Computed values

[harmonic transition-state theory on r²SCAN+rVV10//rev-vdW-DF2] *Ir(CH₂CHCH₂)₃ → *Ir(CH₂CHCH₂)₂(CH₂CCH₂) + *H on CH₂CHCH₂*-precovered Ir(111), 3.1 CH₂CHCH₂* nm⁻², A = 1.61 nm² (remark: the same calculation in rev-vdW-DF2 missed its lab check on clean surfaces' barriers; any barrier to entering the layer is left out; may be too fast, as any rise to the separated fragments isn't counted): log10(reaction probability per collision from the gas) at 300 °C, site blocking by the layer ignored = 0.0
[harmonic transition-state theory on rev-vdW-DF2] the reaction CH3CH(CH3)OH* → CH3C(CH3)OH* + H* on Ru(0001) precovered with 0.6 cymene per nm², 1.59 nm² cell, cymene: p-cymene (remark: this method missed its lab check on clean surfaces' barriers; any barrier to entering the layer is left out; may be too fast, as any rise to the separated fragments isn't counted): log10(reaction probability per collision from the gas) at 300 °C, site blocking by the layer ignored = -3.5
[harmonic transition-state theory on RPBE//rev-vdW-DF2] SiH₂Cl–H bond-breaking step SiH₃Cl* → SiH₂Cl* + H* on Si-terminated NiSi₂(111) with 5.2 CH₂CHCH₂ nm⁻² preadsorbed, A = 1.15 nm² (remark: the layer has a lower arrangement that the search missed; the surface itself rearranges; the layer rearranges into a higher form than its reference, and a lower one may exist; the search may have missed a lower arrangement of the layer): log10(reaction probability per collision from the gas) at 300 °C, site blocking by the layer ignored = -24.6
[harmonic transition-state theory on rev-vdW-DF2] SiH₂I₂* scission to SiHI₂* + H* on Si-terminated IrSi (011) (axis convention b < a < c) precovered by 5.1 F nm⁻², A = 1.57 nm² (remark: this method missed its lab check on clean surfaces' barriers; any barrier to entering the layer is left out; the saddle is mainly another motion than the bond's breaking): log10(reaction probability per collision from the gas) at 300 °C, site blocking by the layer ignored = 0.0